First-principles data

formula & space group & theory & bare Drude plasma energy [eV] & minimum unscreened ħω_p over polarizations [eV] & lowest plasmon excitation energy [eV] & plasmonic figure of merit −ε′/ε″ at 633 nm & percentage of solar radiation absorbed by an opaque slab [%] & light transmittance τ$_v$ of a 10 nm layer [%] \\
\hline
tetragonal AlNb$_2$Pt & P4/mmm & r2SCAN & 5.94 & 4.97 & 18.69 & 0.27 & 32 & 19 \\
orthorhombic MgTi & Cmme & r2SCAN & 3.55 & 2.62 & 12.45 & 0.05 & 36 & 14 \\